* O$_{6}$SiSnZn$_{2}$ in R3: r²SCAN+D3(BJ) formation energy from the elements -2.05 eV atom⁻¹
* LuGaYN3 in Imm2, at 6 GPa: DFT-PBE average electron effective mass 0.34 m_e
* SrTl in Pm-3m, (001)-plane biaxial strain: +2.4%, cell clamped out of plane: MACE-MPA-0 (machine-learned potential) (remark: without LO-TO splitting) top zone-centre optical mode 75 cm^-1
* Al$_{2}$In$_{4}$P$_{5}$Sb in Pm, [001] axis strained uniaxially by -1.5%: DFT-PBEsol hole effective mass (harmonic mean over directions) 0.181 m_e, strain-induced change in total energy 1.905 meV per atom, uniaxial stress σ (positive in tension) -1.618 GPa